Computed values

Task: estimate the r2SCAN meta-GGA result for PdCrO4 [Cmcm, No. 63].
Answer: density 4.76 g/cm3 and E_coh per atom 4.47 eV/atom

Q: What does r2SCAN+U+rVV10 give for SrCoCl4 [I41/a]?
A: The density is 3.20 g/cm3 and the decomposition energy ΔE_d (compound minus competing phases) is 24 meV atom⁻¹.

Task: estimate the r2SCAN+rVV10 result for KC6F [P-6m2, No. 187].
Answer: density 2.25 g/cm3, decomposition energy ΔE_d (compound minus competing phases) 74 meV atom⁻¹ and E_coh per atom 6.68 eV/atom

Measurements on LaP (Fm-3m) find a cohesive energy of 1050 kJ/mol (heats of formation). Measurements on LaP (cubic, Fm-3m) find a density of 5.18 g/cm³.
Task: estimate the DFT (PBE) result for lanthanum phosphide [Cmcm, No. 63].
Answer: density 5.39 g/cm3, decomposition energy ΔE_d (compound minus competing phases) 189 meV atom⁻¹, E_coh per atom 5.26 eV/atom and Fermi-level density of states 0.07 per eV per atom

Task: estimate the r2SCAN+D4 result for BiCdO2I [I4mm, No. 107].
Answer: density 7.77 g/cm3

Q: What does r2SCAN meta-GGA give for Nb4O5 [I-4m2]?
A: The density is 6.77 g/cm3, the E_coh per atom is 6.81 eV/atom and the Fermi-level density of states is 0.23 per eV per atom.

Q: What does r2SCAN+rVV10 give for CsAgSiCl6 [P21, No. 4]?
A: The density is 3.18 g/cm3, the decomposition energy ΔE_d (compound minus competing phases) is 16 meV atom⁻¹ and the E_coh per atom is 3.34 eV/atom.

Q: What does r2SCAN+D4 give for P2O2F4 [P1, No. 1]?
A: The density is 2.37 g/cm3 and the decomposition energy ΔE_d (compound minus competing phases) is 46 meV atom⁻¹.

Task: estimate the r2SCAN+U+rVV10 result for Mn2VF6 [P42/mnm, No. 136].
Answer: density 3.95 g/cm3 and decomposition energy ΔE_d (compound minus competing phases) 4 meV atom⁻¹

Task: estimate the r2SCAN+rVV10 result for BaThCl6 [P42/m, No. 84].
Answer: density 3.41 g/cm3, decomposition energy ΔE_d (compound minus competing phases) 83 meV atom⁻¹ and E_coh per atom 4.73 eV/atom

Q: What does r2SCAN meta-GGA give for ReOsAl3Si [P4/mmm, No. 123]?
A: The density is 9.83 g/cm3 and the E_coh per atom is 5.74 eV/atom.

Task: estimate the r2SCAN+rVV10 result for Bi2O2S [Pnma].
Answer: density 9.10 g/cm3, decomposition energy ΔE_d (compound minus competing phases) -45 meV atom⁻¹ and E_coh per atom 3.89 eV/atom

Q: What does r2SCAN meta-GGA give for SrAlGe [P-6m2, No. 187]?
A: The density is 4.07 g/cm3, the decomposition energy ΔE_d (compound minus competing phases) is -2 meV atom⁻¹, the E_coh per atom is 3.65 eV/atom and the Fermi-level density of states is 0.39 per eV per atom.

Q: What does r2SCAN meta-GGA give for CaNi3P6 [P2/m, No. 10]?
A: The density is 4.27 g/cm3, the E_coh per atom is 4.15 eV/atom and the Fermi-level density of states is 0.349 per eV per atom.

Task: estimate the r2SCAN+rVV10 result for Cs2HBr [Pmma].
Answer: density 4.26 g/cm3, decomposition energy ΔE_d (compound minus competing phases) 31 meV atom⁻¹ and E_coh per atom 2.49 eV/atom

Task: estimate the r2SCAN+U+rVV10 result for CaMnF5 [C2/c, No. 15].
Answer: density 3.15 g/cm3 and decomposition energy ΔE_d (compound minus competing phases) 9 meV atom⁻¹

Task: estimate the r2SCAN meta-GGA result for LiAg2InF6 [Fm-3m, No. 225].
Answer: density 5.86 g/cm3 and E_coh per atom 3.69 eV/atom

Experiment gives BaMnO3 (β, hexagonal, P63/mmc) a density of 6.11 g/cm³ (X-ray density).
Task: estimate the r2SCAN+U result for 9R-barium manganite.
Answer: density 6.15 g/cm3 and decomposition energy ΔE_d (compound minus competing phases) -27 meV atom⁻¹

Task: estimate the r2SCAN meta-GGA result for V2IBr3 [Pc, No. 7].
Answer: density 4.87 g/cm3 and E_coh per atom 3.52 eV/atom

Task: estimate the r2SCAN+rVV10 result for iron oxybromide [Pmmn, No. 59].
Answer: density 4.73 g/cm3, decomposition energy ΔE_d (compound minus competing phases) 18 meV atom⁻¹ and E_coh per atom 4.33 eV/atom

Q: What does r2SCAN+rVV10 give for SrPdBi [F-43m, No. 216]?
A: The density is 7.96 g/cm3, the decomposition energy ΔE_d (compound minus competing phases) is 136 meV atom⁻¹, the E_coh per atom is 3.66 eV/atom and the Fermi-level density of states is 0.94 per eV per atom.

Task: estimate the r2SCAN+U result for Li4Fe2Zr2O9 [Pmma, No. 51].
Answer: density 4.15 g/cm3 and decomposition energy ΔE_d (compound minus competing phases) 20 meV atom⁻¹

Q: What does r2SCAN meta-GGA give for K3Mn4Co4As7 [P4/mmm, No. 123]?
A: The density is 4.95 g/cm3, the E_coh per atom is 3.45 eV/atom and the Fermi-level density of states is 0.259 per eV per atom.

Q: What does DFT (PBE) give for KAlS2 [I-4m2, No. 119]?
A: The density is 2.33 g/cm3, the decomposition energy ΔE_d (compound minus competing phases) is 45 meV atom⁻¹ and the E_coh per atom is 3.84 eV/atom.